Simulation summary

Formula	Space group	System	Method	Largest shift of a host atom [Å]
tetragonal Yb5Au3 intermetallic	I4/mcm, No. 140	neutral Au self-interstitial, supercell of 32 atoms	r2SCAN	0.928
trigonal IrCoPbO6 (iridium cobalt lead oxide)	P312, No. 149	neutral Pb self-interstitial, supercell of 27 atoms	r2SCAN	2.803